First-principles data

the surface reaction CH$_{2}$CH* + O* ⟶ CH$_{2}$C* + OH* on the Ir(111) slab was studied in harmonic transition-state theory on RPBE//rev-vdW-DF2, where its common logarithm of the rate constant of the forward reaction in s⁻¹ per site, at 200 °C and unit coverages equals 1.2, its common logarithm of the rate constant of the forward reaction in s⁻¹ per site, at 300 °C and unit coverages equals 3.4, its common logarithm of the rate constant of the forward reaction in s⁻¹ per site, at 400 °C and unit coverages equals 4.9 and its lg(k$_{rev}$/s⁻¹) at 300 °C, site-normalised, unit coverages equals 1.2.